1. Ta5WMo6 (Immm), neutral O interstitial, 24-atom cell, from the pure elements: r2SCAN ΔEf -1.35 eV
2. YSc3Cu4 (P4/mmm), neutral Y-on-Sc antisite (site 1 of 3), 32-atom cell, from the pure elements: BEEF-vdW (remark: doubtful: it includes the strain energy of another functional's geometry) ΔEf 0.32 eV
3. Hf₄Ru₇Si₆ (Im-3m), neutral Ru vacancy (6-fold site), 34-atom host supercell, chemical potentials taken from the elemental phases: PET-MAD-S 1.6 (machine-learned potential) ΔEf 4.36 eV
4. Hf₃Ti₂VN₆ (P3m1), neutral N vacancy (site 4 of 6), 48-atom host supercell, chemical potentials taken from the elemental phases: HSE06 (remark: doubtful: it includes the strain energy of another functional's geometry) ΔEf -0.07 eV